formula & space group & method & volume [Å³/atom] \\
\hline
Zn$_4$Cs$_3$Sb$_5$O$_{18}$ & P$\bar{1}$, no. 2 & r²SCAN+rVV10 & 15.6 \\
CrCs$_3$F$_5$ & P4/mbm, no. 127 & r²SCAN+U & 22.9 \\